{"compound": "SrRh2Ga2", "space_group": "Fddd", "system": "holes", "method": "HSE06 + SOC", "thermopower at 600 K for a doping level of 1e+18 cm⁻³ [uV/K]": -66, "thermopower at 600 K for a doping level of 1e+19 cm⁻³ [uV/K]": -21, "thermopower at 600 K for a doping level of 1e+20 cm⁻³ [uV/K]": 169, "thermopower at 600 K for a doping level of 1e+21 cm⁻³ [uV/K]": 118}